First-principles data

r²SCAN+U gives Zn2FeWO6 (P1, triclinic) an effective hole mass along a direction 15 degrees from the crystallographic b axis of 15 mₑ. r2SCAN predicts that Na3CoSn3S8 (R-3m, rhombohedral) has an in-plane (ab) hole effective mass of 1.5 mₑ and a hole effective mass along the c axis of 6.4 mₑ. r²SCAN+rVV10 predicts that C14H12BrClN2O4 (P21, monoclinic) has a hole mass along the b-axis of 2.5 mₑ. r2SCAN gives ordered Hf0.5Zr0.5RhSb (R3m, rhombohedral) an in-plane (ab) hole effective mass of 0.52 mₑ and a hole effective mass along the c axis of 0.56 mₑ.